{"formula": "BaCdZn", "sg": "P6_3/mmc, no. 194", "xc": "DFT (r2SCAN)", "density [g/cm³]": 5.62, "formation energy with respect to competing phases [meV atom⁻¹]": 51, "cohesive energy (E_coh) [eV/atom]": 1.79, "density of states at the Fermi energy [per eV per atom]": 0.74}